{"compound": "Ag2O4ScY", "space_group": "P21/m, no. 11", "method": "r2SCAN", "density [g/cm³]": 5.68, "energy above competing phases [meV/atom]": 19, "cohesive energy [eV/atom]": 5.63}
{"compound": "MoN6W2", "space_group": "I41/amd, no. 141", "method": "HSE06", "computed least direct gap [eV]": 1.14}
{"compound": "Al2S3", "space_group": "R-3c", "method": "PBEsol", "formation energy [eV per atom]": -1.10, "experiment": "Al2S3 (P61): formation enthalpy = -172.9 kcal/mol (298 K, combustion microbomb calorimetry)"}
{"compound": "As3Cr3La", "space_group": "P4/nmm, no. 129", "method": "r2SCAN+rVV10", "remark": "the magnetic order is undecided", "largest atomic moment [μB]": 3.29, "magnetisation [T]": 0.00, "size of the spin polarisation at Fermi level [%]": 0.00, "lead of parallel spins over the best other order [meV per magnetic atom]": -131}
{"compound": "As3Nb4(112)", "space_group": "Cmcm, no. 63", "method": "r2SCAN", "work function [eV]": 4.23}
{"compound": "Mn3NiY2", "space_group": "P63/mmc, no. 194", "method": "r2SCAN", "largest atomic moment [μB]": 3.74, "magnetisation [T]": 0.32, "size of the spin polarisation at Fermi level [%]": 23, "lead of parallel spins over the best other order [meV per magnetic atom]": -86}
{"compound": "Co4Pt3Rh", "space_group": "Pmm2, no. 25", "method": "r2SCAN", "largest atomic moment [μB]": 2.22, "magnetisation [T]": 1.18, "size of the spin polarisation at Fermi level [%]": 51, "lead of parallel spins over the best other order [meV per magnetic atom]": 78}
{"compound": "BrCuHO", "space_group": "P21/c, no. 14", "method": "r2SCAN+rVV10", "volume [Å³ per atom]": 15.0}
{"compound": "Ni3O5Zr", "space_group": "P21/c, no. 14", "method": "r2SCAN+U", "formation energy [eV per atom]": -2.06}
{"compound": "BaIrO6Ra2", "space_group": "R-3, no. 148", "method": "HSE06", "computed least direct gap [eV]": 2.13}
{"compound": "Sr7Tc8O24", "space_group": "Pm-3m", "method": "r2SCAN", "largest atomic moment [μB]": 1.27, "magnetisation [T]": 0.00, "size of the spin polarisation at Fermi level [%]": 0.00, "lead of parallel spins over the best other order [meV per magnetic atom]": -354}
{"compound": "Cs2SiSb2", "space_group": "Ibam", "method": "diffusion Monte Carlo on cohesion (with LDA's fixed nodes)", "cohesive energy by diffusion Monte Carlo [eV per atom]": 2.72}
{"compound": "CaMoO3", "space_group": "Pbcm, no. 57", "method": "r2SCAN+rVV10", "net magnetic moment [μB per atom]": 0.00}
{"compound": "barium ferrite", "space_group": "P63mc, no. 186", "method": "HSE06", "computed band gap [eV]": 2.69}
{"compound": "Ti2NiGe2", "space_group": "Pm", "method": "r2SCAN", "density [g/cm³]": 6.46, "energy above competing phases [meV/atom]": 81, "cohesive energy [eV/atom]": 4.99, "states at Fermi level [per eV per atom]": 0.25}
{"compound": "CsInTe2", "space_group": "C2/c, no. 15", "method": "a learned potential, harmonic, on a structure that the potential relaxed and DFT didn't", "lowest optical phonon at Γ (negative if imaginary) by a learned potential [cm⁻¹]": 8, "highest phonon at Γ without the LO shift by a learned potential [cm⁻¹]": 193, "lowest phonon among the waves that double the cell (negative if imaginary) by a learned potential [cm⁻¹]": 3, "most imaginary phonon (negative, or 0 if there is none) by a learned potential [cm⁻¹]": 0, "top of the phonon spectrum by a learned potential [cm⁻¹]": 194, "mean phonon frequency by a learned potential [cm⁻¹]": 88}
{"compound": "zincblende aluminum antimonide", "method": "r2SCAN+rVV10", "computed least direct gap [eV]": 2.10, "experiment": "smallest direct gap = 2.2 eV"}
{"compound": "SbSc2Te5", "space_group": "P2/m, no. 10", "method": "r2SCAN+rVV10", "formation energy [eV per atom]": -0.92}
{"compound": "Cu2RuO5", "space_group": "P21/c", "method": "r2SCAN", "formation energy [eV per atom]": -0.81}
{"compound": "CdCr2Te2", "space_group": "P-4m2, no. 115", "method": "HSE06", "computed band gap [eV]": 0.00}
{"compound": "MgRu2Se5", "space_group": "Cmc21, no. 36", "method": "r2SCAN+rVV10", "net magnetic moment [μB per atom]": 0.00}
{"compound": "GaGeLiSe4", "space_group": "I-4, no. 82", "method": "HSEsol", "net magnetic moment [μB per atom]": 0.00}
{"compound": "O10Ru3V2", "space_group": "P42/mnm, no. 136", "method": "r2SCAN+rVV10", "density [g/cm³]": 6.21, "energy above competing phases [meV/atom]": 20, "cohesive energy [eV/atom]": 5.69, "states at Fermi level [per eV per atom]": 0.24}
{"compound": "PrEuTiO4", "space_group": "P21/c", "method": "r2SCAN+U", "formation energy [eV per atom]": -3.35}